* KO₆ScSn₂ (space group Amm2, No. 38): DFT (PBE) ΔHf -1.9 eV/atom
* HfPtS₂Se₂ (space group Pm, No. 6): PBE+D3(BJ) ΔHf -0.9 eV/atom
* H₃HfMg (space group Cmcm, No. 63): DFT (PBEsol) ΔHf -0.2 eV/atom
* AuNiPdSb (space group P3m1, No. 156): DFT (LDA) (remark: doubtful: it includes the strain energy of another functional's geometry) ΔHf 0.1 eV/atom
* 3R-Se₂Ta, initially R3m, polymorph 1: r2SCAN+rVV10 (remark: doubtful: it includes the strain energy of another functional's geometry) ΔHf -0.9 eV/atom
* AlN₂Y (space group P3m1, No. 156): MACE-MPA-0 (machine-learned potential) ΔHf -1.3 eV/atom
* α-GaO₄P (space group P3₁21, No. 152): DFT (PBEsol) (remark: doubtful: it includes the strain energy of another functional's geometry) ΔHf -2.0 eV/atom; vs measured: formation enthalpy = -1413 kJ/mol (trigonal)
* InSe (space group P6₃/mmc, No. 194): revTPSS (remark: doubtful: it includes the strain energy of another functional's geometry) ΔHf -0.4 eV/atom; vs measured: InSe (phase not stated): formation enthalpy = -118 kJ/mol (298.15 K)
* BrNi₃PSb₂ (space group C2, No. 5): DFT (r2SCAN) (remark: doubtful: it includes the strain energy of another functional's geometry) ΔHf -0.1 eV/atom
* CoPd₆Si (space group P4/mmm, No. 123): SevenNet-0 (machine-learned potential) ΔHf -0.2 eV/atom
* MoTe₂, freestanding sheet: DFT (PBE) ΔHf -0.2 eV/atom
* Cu₄PtY (space group F4̄3m, No. 216): DFT (PBE) ΔHf -0.4 eV/atom
* AlInN₃Sc (space group C2/c, No. 15), C2 atomic arrangement with 71% mixed pairs: PET-OMat-S (machine-learned potential) ΔHf -0.9 eV/atom
* GeSi₂ (space group P3m1, No. 156): DFT (PBEsol) (remark: doubtful: it includes the strain energy of another functional's geometry) ΔHf 0.0 eV/atom
* ordered Ge₀.₃₇₅Si₀.₆₂₅ (space group Pm, No. 6): DFT (r2SCAN) ΔHf 0.0 eV/atom
* Ba5HoNi3Ag3 (space group Pmc21): DFT (PBE) ΔHf -0.1 eV/atom